CoClBr, 2D form by PBEsol → magnetic moment 1.00 μB/atom
VSe2, sheet, +1% biaxial strain in its plane by HSE06 → magnetic moment 0.33 μB/atom
CoPdGe in P4/nmm by PBEsol → magnetic moment 0.16 μB/atom
tetragonal dimanganese antimonide in P4/nmm by PBE → magnetic moment 0.00 μB/atom [observed: saturation moment per atom = 0.624 μB]
CoNi2WO6 in R3, at a pressure of 4 GPa by HSE03 → magnetic moment 0.30 μB/atom
MnCoNi in P3m1, +3% biaxial strain in the (0001) plane by WC → magnetic moment 0.40 μB/atom
TmZrSb in I4/mmm, +3.6% uniaxial strain along [110] by PBEsol → magnetic moment 0.43 μB/atom
VSn2PtS8, 2D form, biaxial strain ε_∥ = -0.8% by LDA → magnetic moment 0.08 μB/atom
MnFePtCo in P4mm, -4.5% uniaxial strain along [001], other dimensions held by PBEsol → magnetic moment 2.12 μB/atom
B2 TiAu in Pm-3m by r2SCAN → magnetic moment 0.56 μB/atom
hcp nickel, (11-20)-layered antiferromagnetic order by PBE → magnetic moment 0.00 μB/atom [observed: Ni (Fm-3m): saturation moment per atom = 0.606 μB (extrapolated to 0 K)]
CoRuCu4 in P4/mmm by PBEsol → magnetic moment 0.49 μB/atom
Co2Ni2Al3 in R-3m, biaxially strained by +1.2% in the (0001) plane by PW91 → magnetic moment 0.44 μB/atom
TiZn2 in Fd-3m, initial structure: Fd-3m by PBEsol → magnetic moment 0.35 μB/atom
VCo3N in Pm-3m, +1.5% biaxial strain in the (001) plane, other dimensions held by PBE → magnetic moment 0.98 μB/atom
Ba2VGe2O8 in P4bm by r2SCAN → magnetic moment 0.08 μB/atom
NbVO4 in I4_1md, -4.5% axial strain in the [001] direction by vdW-DF-cx → magnetic moment 0.28 μB/atom
CrPtS4 in P2/m by r2SCAN → magnetic moment 0.43 μB/atom
MgCuO2 in P3m1, P3m1 atomic arrangement with 38% mixed pairs by PBE+U (remark: doubtful) → magnetic moment 0.13 μB/atom
fcc cobalt by r2SCAN → magnetic moment 1.85 μB/atom [observed: saturation moment per atom = 1.7 μB (fcc, bulk phase value)]
infinite-layer CaFeO2 in P4/mmm by PBE → magnetic moment 0.79 μB/atom
Ba2TiVS6 in P-3m1, (0001)-plane biaxial strain: +2%, cell clamped out of plane by PBEsol → magnetic moment 0.03 μB/atom
Fe6CdO8 in I4/m by r2SCAN → magnetic moment 0.00 μB/atom
CaMn2Sb2 in P-3m1 by HSE06 → magnetic moment 0.00 μB/atom
Sr2CoWS6 in Fm-3m by rVV10 → magnetic moment 0.11 μB/atom
MoMnCdAl9 in P-6m2 by optB88-vdW → magnetic moment 0.09 μB/atom
Mn3ZnTe4 in P-43m, at the lattice parameters of ZnCd3Te4 by LDA → magnetic moment 1.85 μB/atom
FeCo3O8 in R-3 by PBE → magnetic moment 0.21 μB/atom
LiMn2Te4 in Fd-3m, ferromagnetic by HSEsol → magnetic moment 1.00 μB/atom
MnCoNi6 in Pmm2 by r2SCAN → magnetic moment 1.20 μB/atom
RuNiPt2 in P4/mmm by PBE → magnetic moment 0.15 μB/atom
AgCrS2 (silver chromium disulfide) in R3m, -1% axial strain in the [0001] direction by PBE → magnetic moment 0.75 μB/atom